DFT-LDA run on WPt2Ni [I-4m2] finished: density of states within about 0.2 eV of the Fermi level = 0.648 states/eV per atom, mean Fermi velocity = 4.075 10⁵ m/s